one Cl atom replacing O in the W(001)/o-Hf0.5Zr0.5O2/W(001) structure, site coordinated to 2 Hf and 1 W, 2.3 Å from the electrode's surface plane at interface 1, 7.5×10¹³ cm⁻²
functional: LAK
remark: one site in one model; includes a wider rearrangement of the stack; only its sign was checked against measurements
shift of the electron barrier (positive if the effective work function rises): 0.18 eV